DFT results

PBE gives Ti7CN6 [R-3m] (uniaxial [0001] strain of -1.2%) a DOS near EF (about ±0.4 eV) of 0.399 states/eV per atom, a strain energy of 1.833 meV atom⁻¹ and a uniaxial stress σ (positive in tension) of -4.966 GPa.
r²SCAN+D3(BJ) predicts that NbMo3C2N2 [P3m1] (+3.6% equibiaxial strain in (0001)) has an atomic volume of 10.9 Å³/atom.
PBEsol gives NaReO4 [I41/amd] a C44 of 4.27 GPa.
PBE predicts that InCu7O4 [P2/m] (uniaxial [001] strain of +3%) has a strain energy of 1.617 meV atom⁻¹ and a uniaxial stress σ (positive in tension) of 1.265 GPa.
HSE06@PBE gives cotunnite-type SrH2 [Pnma] (-3.6% biaxial strain in the (001) plane, other dimensions held) a calculated smallest direct gap of 4.981 eV.
SevenNet-0 (machine-learned potential) predicts that Y6ScInN8 [C2/m] has an atomic volume of 14.2 Å³/atom.
r²SCANh gives ScZnInO4 [R3m] (+1% equibiaxial strain in (0001)) a calculated E_gap of 3.16 eV.
PET-OMAD-S (machine-learned potential) gives Al3AsSb2 [P3m1] an E_form of -0.19 eV/atom.
PW91 predicts that a 2D sheet of PtSe2 (uniaxial strain εyy = +2.4%, y in-plane and ⊥ shortest lattice vector) (remark: doubtful) has a directional harmonic mean hole mass ⟨1/mh*⟩⁻¹ of 0.686 m0.
PBE+U predicts that GdTlVO4 [Pnma] has an atomic volume of 15.3 Å³/atom.
PBEsol gives Sr2PbZrO6 [P4/mmm] (at 4.5 GPa) a volume change of -2.851 %.
PBEsol gives HfAg5Sn2 [Pmm2] (+2% (100) biaxial strain, out-of-plane dimension fixed) a DOS near EF (about ±0.2 eV) of 0.434 states/eV per atom, a strain energy of 9.967 meV atom⁻¹ and an average in-plane stress (tensile positive) of 4.032 GPa.